DFT results

Compound, Space group, Theory, Result
Mg4Pt2AlSi, "P-6m2, #187", r2SCAN, states at the Fermi level per eV per atom of its element (Pt 5d) 0.10; states at the Fermi level per eV per atom of its element (Al 3p) 0.33; states at the Fermi level per eV per atom of its element (Si 3p) 0.27
Ca2MnB10, "Pbam, #55", r2SCAN, states at the Fermi level per eV per atom of its element (Ca 3d) 0.028; states at the Fermi level per eV per atom of its element (Mn 3d) 0.13; states at the Fermi level per eV per atom of its element (B 2p) 0.040
La2RhPd3In2, P3m1, r2SCAN, states at the Fermi level per eV per atom of its element (La 5d) 0.62; states at the Fermi level per eV per atom of its element (La 4f) 0.060; states at the Fermi level per eV per atom of its element (Rh 4d) 0.37; states at the Fermi level per eV per atom of its element (Pd 4d) 0.15; states at the Fermi level per eV per atom of its element (In 5s) 0.044; states at the Fermi level per eV per atom of its element (In 5p) 0.52
Ti5Rh4Ga, "P4/mmm, #123", r2SCAN, states at the Fermi level per eV per atom of its element (Ti 3d) 1.33; states at the Fermi level per eV per atom of its element (Rh 4d) 0.67; states at the Fermi level per eV per atom of its element (Ga 4s) 0.039; states at the Fermi level per eV per atom of its element (Ga 4p) 0.12
MnAu4Bi, P4/mmm, r2SCAN, states at the Fermi level per eV per atom of its element (Mn 3d) 0.23; states at the Fermi level per eV per atom of its element (Au 5d) 0.061; states at the Fermi level per eV per atom of its element (Bi 6s) 0.021; states at the Fermi level per eV per atom of its element (Bi 6p) 0.45
Y4AuTe2Se, "P2/m, #10", r²SCAN+rVV10, states at the Fermi level per eV per atom of its element (Y 4d) 0.86; states at the Fermi level per eV per atom of its element (Au 5d) 0.066; states at the Fermi level per eV per atom of its element (Te 5s) 0.005; states at the Fermi level per eV per atom of its element (Te 5p) 0.12; states at the Fermi level per eV per atom of its element (Se 4p) 0.049
Sr3Ni2Cu2As4, "P-3m1, #164", r2SCAN, states at the Fermi level per eV per atom of its element (Sr 4d) 0.23; states at the Fermi level per eV per atom of its element (Ni 3d) 0.70; states at the Fermi level per eV per atom of its element (Cu 3d) 0.11; states at the Fermi level per eV per atom of its element (As 4s) 0.016; states at the Fermi level per eV per atom of its element (As 4p) 0.35
NbPd2Pt9, "P4/mmm, #123", r2SCAN, states at the Fermi level per eV per atom of its element (Nb 4d) 0.47; states at the Fermi level per eV per atom of its element (Pd 4d) 1.15; states at the Fermi level per eV per atom of its element (Pt 5d) 1.10
TaRu3Al2, "P4/mmm, #123", r2SCAN, states at the Fermi level per eV per atom of its element (Ta 5d) 0.20; states at the Fermi level per eV per atom of its element (Ru 4d) 0.41; states at the Fermi level per eV per atom of its element (Al 3p) 0.13
Ti2IrZn, "P4/mmm, #123", r2SCAN, states at the Fermi level per eV per atom of its element (Ti 3d) 1.02; states at the Fermi level per eV per atom of its element (Ir 5d) 0.59; states at the Fermi level per eV per atom of its element (Zn 3d) 0.009
MnFeN2, "I-42d, #122", r2SCAN, states at the Fermi level per eV per atom of its element (Mn 3d) 0.50; states at the Fermi level per eV per atom of its element (Fe 3d) 0.53; states at the Fermi level per eV per atom of its element (N 2p) 0.13
Ni3Sb2Se2, C2/m, r2SCAN, states at the Fermi level per eV per atom of its element (Ni 3d) 0.66; states at the Fermi level per eV per atom of its element (Sb 5s) 0.096; states at the Fermi level per eV per atom of its element (Sb 5p) 0.37; states at the Fermi level per eV per atom of its element (Se 4p) 0.54
Hf2MnNi9, P4/mmm, r2SCAN, states at the Fermi level per eV per atom of its element (Hf 5d) 0.19; states at the Fermi level per eV per atom of its element (Mn 3d) 0.25; states at the Fermi level per eV per atom of its element (Ni 3d) 0.37
KPt2Pb2, "C2/m, #12", r2SCAN, states at the Fermi level per eV per atom of its element (Pt 5d) 0.38; states at the Fermi level per eV per atom of its element (Pb 6s) 0.073; states at the Fermi level per eV per atom of its element (Pb 6p) 0.66
Mg2Ir2Zn3, "C2/m, #12", r2SCAN, states at the Fermi level per eV per atom of its element (Ir 5d) 0.25; states at the Fermi level per eV per atom of its element (Zn 3d) 0.008
Ca2TiNbN4, P2/m, r2SCAN, states at the Fermi level per eV per atom of its element (Ca 3d) 0.14; states at the Fermi level per eV per atom of its element (Ti 3d) 0.56; states at the Fermi level per eV per atom of its element (Nb 4d) 0.65; states at the Fermi level per eV per atom of its element (N 2p) 0.095
Zn5MnO4(BO3)2, "Pmc21, #26", r²SCAN+U, states at the Fermi level per eV per atom of its element (Zn 3d) 0.042; states at the Fermi level per eV per atom of its element (Mn 3d) 0.47; states at the Fermi level per eV per atom of its element (B 2p) 0.007; states at the Fermi level per eV per atom of its element (O 2p) 0.12
MnPdPt2, "P4/mmm, #123", r2SCAN, states at the Fermi level per eV per atom of its element (Mn 3d) 0.26; states at the Fermi level per eV per atom of its element (Pd 4d) 0.78; states at the Fermi level per eV per atom of its element (Pt 5d) 0.80
Y2Rh4IrB4, "Fmmm, #69", r2SCAN, states at the Fermi level per eV per atom of its element (Y 4d) 0.62; states at the Fermi level per eV per atom of its element (Rh 4d) 0.20; states at the Fermi level per eV per atom of its element (Ir 5d) 0.31; states at the Fermi level per eV per atom of its element (B 2p) 0.14
ordered Mg2Ga0.5Al0.5, "Amm2, #38", r2SCAN, states at the Fermi level per eV per atom of its element (Ga 4s) 0.083; states at the Fermi level per eV per atom of its element (Ga 4p) 0.44; states at the Fermi level per eV per atom of its element (Al 3p) 0.43
Hf5Ga3B, P63/mcm, r2SCAN, states at the Fermi level per eV per atom of its element (Hf 5d) 0.73; states at the Fermi level per eV per atom of its element (Ga 4s) 0.016; states at the Fermi level per eV per atom of its element (Ga 4p) 0.22; states at the Fermi level per eV per atom of its element (B 2p) 0.17
La2YAg6, "P6/mmm, #191", r2SCAN, states at the Fermi level per eV per atom of its element (La 5d) 1.48; states at the Fermi level per eV per atom of its element (La 4f) 0.17; states at the Fermi level per eV per atom of its element (Y 4d) 1.20; states at the Fermi level per eV per atom of its element (Ag 4d) 0.044
Ti2Ta, P6/mmm, r2SCAN, states at the Fermi level per eV per atom of its element (Ti 3d) 0.58; states at the Fermi level per eV per atom of its element (Ta 5d) 0.87
copper antimony diselenide, "R3m, #160", r²SCAN+rVV10, states at the Fermi level per eV per atom of its element (Cu 3d) 0.16; states at the Fermi level per eV per atom of its element (Sb 5s) 0.008; states at the Fermi level per eV per atom of its element (Sb 5p) 0.22; states at the Fermi level per eV per atom of its element (Se 4p) 0.28